Calculated properties

Hf2Sc3Si4 (P41212) was studied in DFT (r2SCAN), where its maximum ρλ over the transport axes equals 95.0 ×10⁻¹⁶ Ω m².
Within DFT (r2SCAN), In3Mg (P4/mmm) is found to have a maximum ρλ over the transport axes of 10.8 ×10⁻¹⁶ Ω m².
Within DFT (r2SCAN), SrPdCuSbAs (P4/nmm) is found to have a maximum ρλ over the transport axes of 54.1 ×10⁻¹⁶ Ω m².
Ga2Y3Zn9 (Immm) was studied in DFT (r2SCAN), where its maximum ρλ over the transport axes equals 22.9 ×10⁻¹⁶ Ω m².
Within r2SCAN+rVV10, Ba2PtSr2 (C2/m) is found to have a maximum ρλ over the transport axes of 58.6 ×10⁻¹⁶ Ω m².
Within DFT (r2SCAN), CaGa2 (P63/mmc) is found to have a maximum ρλ over the transport axes of 131 ×10⁻¹⁶ Ω m².
Within DFT (r2SCAN), AsSbSc2Zr2 (I4mm) is found to have a maximum ρλ over the transport axes of 32.7 ×10⁻¹⁶ Ω m².
Within DFT (r2SCAN), VNiPd2 (I4/mmm) is found to have a maximum ρλ over the transport axes of 19.7 ×10⁻¹⁶ Ω m².
GaMg (I41/a) was studied in DFT (r2SCAN), where its maximum ρλ over the transport axes equals 24.4 ×10⁻¹⁶ Ω m².
Zr6PdN (P-1) was studied in DFT (r2SCAN), where its maximum ρλ over the transport axes equals 25.0 ×10⁻¹⁶ Ω m².
Ba2Zn17 (R-3m) was studied in DFT (r2SCAN), where its maximum ρλ over the transport axes equals 21.7 ×10⁻¹⁶ Ω m².
Within DFT (r2SCAN), CrPd2Si3 (Pmc21) is found to have a maximum ρλ over the transport axes of 80.5 ×10⁻¹⁶ Ω m².
Within DFT (r2SCAN), Pd8SZn2 (Immm) is found to have a maximum ρλ over the transport axes of 18.3 ×10⁻¹⁶ Ω m².
Within r2SCAN+rVV10, Au4Ba3P2 (C2/m) is found to have a maximum ρλ over the transport axes of 729 ×10⁻¹⁶ Ω m².
LaFeRu (Imma) was studied in DFT (r2SCAN), where its maximum ρλ over the transport axes equals 25.3 ×10⁻¹⁶ Ω m².
Within DFT (r2SCAN), CuMnRh6 (P4/mmm) is found to have a maximum ρλ over the transport axes of 8.00 ×10⁻¹⁶ Ω m².
Mo3Nb3SiSn (R3) was studied in DFT (r2SCAN), where its maximum ρλ over the transport axes equals 22.7 ×10⁻¹⁶ Ω m².
La2Sn9Sr (P4/mmm) was studied in DFT (r2SCAN), where its maximum ρλ over the transport axes equals 12.9 ×10⁻¹⁶ Ω m².
Fe3Ni4Pd (Pmma) was studied in DFT (r2SCAN), where its maximum ρλ over the transport axes equals 15.2 ×10⁻¹⁶ Ω m² and its degree of transport spin polarisation equals 86 %.
GeMn4N2Zn (P-6m2) was studied in DFT (r2SCAN), where its maximum ρλ over the transport axes equals 44.8 ×10⁻¹⁶ Ω m².
Within DFT (r2SCAN), Ca2NiPtSn4 (Amm2) is found to have a maximum ρλ over the transport axes of 21.8 ×10⁻¹⁶ Ω m².
Within DFT (r2SCAN), Eu5Ge3 (I4/mcm) is found to have a maximum ρλ over the transport axes of 113 ×10⁻¹⁶ Ω m² and a degree of transport spin polarisation of 7 %.
AgAl12Zn7 (R-3) was studied in DFT (r2SCAN), where its maximum ρλ over the transport axes equals 11.0 ×10⁻¹⁶ Ω m².
Ba3MgO9Sn2 (P-3m1) was studied in DFT (r2SCAN), where its maximum ρλ over the transport axes equals 84.0 ×10⁻¹⁶ Ω m² and its degree of transport spin polarisation equals -100 %.